Calculated properties

Task: estimate the GGA-PBEsol result for Na₂CsP (Fm3̄m) (remark: doubtful).
Answer: direction-averaged optical dielectric constant 8.462 and polarization-averaged long-wavelength refractive index 2.909